First-principles data

## ZnSnO3 in C2/m, N substituting for O (next to 2 Sn and 1 Zn), 16.7% N
HSE06@PBE results
remark: doubtful
calculated widest gap near the Fermi level: 1.419 eV
experimental value: ZnSnO3 (phase not stated): band gap = 3.5 eV (1e+20 carriers per cm³)